Formula, System, Method, Remark, "Adsorption energy E_ads prior to reaction, with negative values for exothermic adsorption [eV]", Energy of the product relative to the separated reactants [eV]
amorphous SiO₂ (1.4 free OH per nm²), "ligand transfer O* + POCl3 → O-POCl2* + Cl*, which hands Cl to a top Si atom (originally bonded to 4 O), 1.45 nm² cell", rev-vdW-DF2//r2SCAN+rVV10, "not checked against measurements; one patch of a glass that a learned potential made; the site is in a strained three-membered ring; the surface is metastable, as it has a lower form", -0.73, -1.68